Simulation summary

formula, symmetry, case, functional, remark, phonon thermal conductivity at 300 K and a defect density of 1 × 10²¹ cm⁻³ [W m-1 K-1]
4H-SiC, P63mc, "interstitial W, 4H polytype, neutral, averaged over directions", r2SCAN + T-matrix and Boltzmann transport, "this method missed its lab check; rough, as it's largely extrapolated to long waves", 30.5